| Compound | Space group | Case | Theory | Remark | Result |
|---|---|---|---|---|---|
| Co2Pd3Ni4 | C2/m | (001) slab, slab thickness = 22.0 Å | PBEsol | - | work function Φ 4.98 eV |
| Pd14ZnAs | Amm2 | neutral palladium vacancy (site 6 of 7), simulation box of 32 atoms | optB88-vdW | - | density of states within about 0.4 eV of the Fermi energy 1.137 states/eV per atom |
| antiperovskite Ni3ZnC | - | substitutional magnesium impurity at the zinc site, 1/8 substitution | PET-OMAD-S (machine-learned potential) | - | substitution energy -0.45 eV |
| CdZnSnPbAs4 | I-4 | - | r2SCAN | - | mass density 6.052 g/cm^3; average nearest-neighbor distance 2.551 Å; a-axis length 6.025 Å; c lattice constant 12.15 Å; mean interatomic distance between tin and its 4 nearest neighbouring atoms 2.637 Å; mean interatomic distance between lead and its 4 nearest neighbouring atoms 2.712 Å |
| InAlPSb | P1 | neutral antimony vacancy (site 2 of 4), simulation box of 32 atoms | HSE06 | - | calculated HOMO-LUMO gap 0.000 eV |
| BaAu2SnS4 | I222 | substitutional oxygen impurity at the sulfur site, 1/16 substitution | PBEsol | - | substitution energy -0.75 eV |
| post-perovskite magnesium metagermanate | - | substitutional cobalt impurity at the germanium site, 1/6 substitution | PBEsol+SOC | - | M_tot per cell 0.994 Bohr magnetons; maximum local spin moment 0.662 Bohr magnetons; highest atom-resolved orbital moment mL in absolute value 0.001 Bohr magnetons |
| FeCo4 | P-3m1 | (10-11) surface, 8.5 Å film | HSE06 | - | net magnetic moment μ 2.09 μ_B/atom |
| MgAl2Se3S | Cm | - | SCAN | doubtful: it includes the strain energy of another functional's geometry | alloy formation enthalpy from the I-42m parent compounds MgAl2Se4 and MgAl2S4 4.158 meV/atom |
| Pd2Ni3GeSi3 | Amm2 | neutral Si-on-Pd antisite, 36-atom cell, from the pure elements | r2SCAN | - | formation energy E_f 1.99 eV |
| Y2ZrZn3 | P-3m1 | neutral Zr-on-Zn antisite (8-fold site), 36-atom cell, from the pure elements | PBEsol | - | formation energy E_f 1.50 eV |
| Cu2CdSnTe4 | I-42m | Hg substituting for Cu, 1 in 8 | HSE06 | - | calculated largest energy gap near the Fermi level 0.531 eV; calculated HOMO-LUMO gap 0.000 eV |